Simulation summary

harmonic transition-state theory on RPBE//rev-vdW-DF2 gives the reaction MoH2(cyclo[C(CHCH3)CHCHCHCH])(EtCp)* → MoH2(EtCp)* + cyclo[C(CHCH3)CHCHCHCH]* on Mo(110) (remark: an adsorbate's ring lies on the surface, and has nearly left its metal) a log₁₀ of the forward rate constant kf (s⁻¹) at 200 °C of 11.8, a log₁₀ of the forward rate constant kf (s⁻¹) at 300 °C of 12.0 and a log₁₀ of the forward rate constant kf (s⁻¹) at 400 °C of 12.2. r2SCAN+rVV10 predicts that the reaction O-H* + O-Al(NMe2)2* → (O)2Al(NMe2)* + HNMe2 (later ligand exchange; following O-H* + Al(NMe2)3 → O-Al(NMe2)2* + HNMe2; the grafted Al is bonded to one O and one OH of the surface) on a-SiO2 surface with an areal OH density of 4.1 × 10¹⁴ cm⁻² (periodic cell with a 1.45 nm² cross section) (remark: may be largely strain; one patch of a glass that a learned potential made) has a zero-point correction to the reaction energy to the separated products of -0.01 eV. r²SCAN predicts that an In atom (bonded to 6 O; 3.66 Å from the defect) at interstitial H (charge +1; as a hydroxyl; nearest metals In at 2.4 Å, In at 2.4 Å, In at 2.7 Å, Ga at 2.7 Å and Ga at 2.9 Å) in amorphous indium-gallium oxide (2:1 In:Ga) (remark: such values missed their lab check, which had only other elements; a learned potential made the glass) has an indium-115 quadrupolar coupling C_Q of 153 MHz and an asymmetry parameter η of the electric field gradient tensor of 0.64. HSE06 (partly with r2SCAN force constants) + T-matrix and Boltzmann transport predicts that Pd at the C position (Pd_C) in 4H-SiC (4H, C h-site, charge state 0, isotropic average) (remark: the same calculation in r2SCAN missed its lab check; rough, as it's largely extrapolated to long waves; from a small supercell, whose images affect the defect strongly) has a lattice thermal conductivity at 300 K for a defect concentration of 1 × 10²¹ cm⁻³ of 45.5 W/m·K. LAK on r2SCAN geometries predicts that an In atom (bonded to 6 O at 2.05 to 2.32 Å) in amorphous InGaZnO_x (In/Ga/Zn molar ratio 1/3/2) (no defects, quench #6) (remark: such values missed their lab check, which had only other elements; a learned potential made the glass) has an indium-115 quadrupolar coupling C_Q of 208 MHz. HSE06 predicts that Mg on Al's site next to Zr on Al's site in α-Al2O3 in R-3c (charge -1, spin 1/2, about C1 symmetry, nucleus: O with 2 Al at 1.78 to 1.89 Å, 1 Mg at 1.98 Å and 1 Zr at 2.15 Å, 2.15 Å from the atom with the most spin) has a ¹⁷O A_iso of -5.28 MHz, a ¹⁷O dipolar hyperfine coupling T (A∥ = a_iso + 2T) of -3.44 MHz, a ¹⁷O CQ of 2.05 MHz, a ηQ of 0.26, a net spin within the atom's Voronoi cell of 0.038 electrons and a local p-channel spin population (PAW-sphere projection) of 0.007 electrons. r2SCAN on r2SCAN+rVV10 geometries gives a surface Al atom (bonded to 8 Al, and to F of the adsorbate; level with the adsorbate-free surface's top heavy atom) beside the adsorbed product of the step WF5* → WF4* + F* (earlier: WF6 dissociates at its bond to F) on bare Al(111) (coverage 0.91 per nm²) (remark: not fully relaxed in its magnetic state; may be in another magnetic state; the product may have lower forms) a ground-state q_Bader(Al) of 0.45 e and a QTAIM charge of Al in the presence of the core hole, including the hole's charge of -0.72 e. harmonic transition-state theory on optB88-vdW//rev-vdW-DF2 predicts that the reaction Hf(cyclo[CCHCHCHCH])Cp(NH)Cl* → Hf(cyclo[CCHCHCHCH])CpCl* + NH* on Hf/N-terminated HfN(100) (remark: the same calculation in rev-vdW-DF2 missed its lab check on barriers) has a log₁₀ of the forward rate constant kf (s⁻¹) at 200 °C of -3.6, a log₁₀ of the forward rate constant kf (s⁻¹) at 300 °C of -0.7, a log₁₀ of the forward rate constant kf (s⁻¹) at 400 °C of 1.3 and a log10 of the backward rate constant in site⁻¹ s⁻¹ at 300 °C and unit coverages of 8.2. RPBE//rev-vdW-DF2 predicts that the reaction HCOOH* → HCOO* + H* on Ir(111) precovered with 1.9 hfac per nm² (1.61 nm² cell, hfac: hexafluoroacetylacetonate) (remark: any barrier to entering the layer is left out) has a transition-state level on the energy profile, with the gas-phase reactant as zero of 0.66 eV. HSE06 predicts that the N–N complex (N_O–N_O) in baddeleyite (ZrO2) (charge +3, spin 1/2, on the O site with 3 Zr at a mean 2.09 Å and the O site with 3 Zr at a mean 2.09 Å, about C1 symmetry, nucleus: Zr with 5 O at 2.01 to 2.13 Å and 2 N at 2.30 to 2.36 Å, 2.3 Å from the atom with the most spin) (remark: the isotropic part is numerically unsure by about 3 MHz; the isotropic part lacks core polarization) has a ⁹¹Zr isotropic hyperfine coupling constant of 24.2 MHz. r²SCAN gives an O atom (bonded to 1 In and 3 Zn; 2.96 Å from the defect) at an O vacancy holding one H (charge -1; as H on metal; the missing O was bonded to 3 In; nearest metals In at 1.7 Å, In at 1.8 Å, In at 2.2 Å, Zn at 3.1 Å and In at 3.2 Å) in glassy InGaZnO4 (remark: such values missed their lab check; a learned potential made the glass; it may ionize in a larger cell; metals trap two of the electrons, and in HSE06 such forms are almost never as stable as charge +1) a ¹⁷O QCC (C_Q) of 1.79 MHz and an asymmetry parameter η of the electric field gradient tensor of 0.61. rev-vdW-DF2 predicts that an ordered monolayer of the thiol C6H5F9S (R-SH → RS* + H*, R = 1H,1H,2H,2H-perfluorohexyl, H* on a surface anion) on uncoated rutile-phase SnO2(110) (remark: not checked against measurements; sensitive to the slab's thickness; a small difference, which magnifies errors) has a differential reaction energy per molecule from 1.86 to 2.33 molecules/nm² (negative = favorable) of -2.2 eV and a differential reaction energy per molecule from 2.33 to 3.11 molecules/nm² (negative = favorable) of -1.8 eV.